Computed values

According to PBEsol, the (11-20) surface of RbWCl6 (R-3m) (9.5 Å film) has a vacuum work function of 5.16 eV.

According to r2SCAN+D3(BJ)-ATM, YAlGeO5 (Pbam) has a formation energy from the elements of -3.06 eV/atom.

According to revM06, tetragonal SrBeAsH (P4/nmm) has a calculated largest energy gap near the Fermi level of 3.056 eV and a calculated E_LUMO − E_HOMO of 3.056 eV.

At the r2SCAN+SOC level, a (100)-oriented tetragonal In₄SbTe₃ surface (I4/mmm) (slab thickness = 9.2 Å) (remark: doubtful) shows an electronic DOS in a window of about ±0.2 eV centered on the Fermi energy of 0.358 states/eV per atom.

At the HSE06 level, a sheet of Mn2SSe2 (R-3m) (2 layers) (remark: doubtful) shows a vacuum work function of 5.88 eV.

At the r2SCAN level, a neutral O vacancy (4-fold site) in Ni3O4 (Cmmm) (28-atom cell) shows an electronic DOS in a window of about ±0.4 eV centered on the Fermi energy of 0.162 states/eV per atom, a DOS spin polarization near E_F of 78.55 %, a total spin moment m_s of the cell of 16 μB and a highest spin magnetic moment among all atomic sites of 1.618 μB.

At the PBEsol level, monoclinic BiTeS (C2/m) shows a unit-cell edge length a of 14.81 Å, a unit-cell parameter b of 4.266 Å, a unit-cell parameter c of 5.636 Å, a mass density of 6.888 g/cm³, an average nearest-neighbor distance of 2.761 Å and a conventional unit cell angle β of 93.07 °.

According to r2SCAN, monoclinic BaAu₂Al₃ (C2/m) has a smallest interatomic separation of 2.544 Å.

According to PBEsol+D3(BJ), a sheet of InGa5Te4S2 (Cm) (2 layers) has a calculated direct gap E_g,dir of 1.335 eV.

At the GAM level, a (0001)-oriented rhombohedral Ti₂VMo₂ surface (R3̄m) (slab thickness = 18.0 Å) shows an electronic DOS in a window of about ±0.2 eV centered on the Fermi energy of 1.286 states/eV per atom.

At the HSE06 level, As substituting for P in Zn2PN3 (Cmc21) (1 in 6) shows a ΔE_sub of 2.80 eV.

At the PBEsol level, a (100)-oriented monoclinic W₅Mo₇ surface (C2/m) (slab thickness = 13.3 Å) shows a specific surface energy of 3.32 J m-2.